First-principles data

Formula, Symmetry, System, Theory, Vacuum work function [eV]
Sc3In2Se6, C2/m, "(0 1 0) surface plane, slab thickness = 5.8 Å", HSE06, 5.2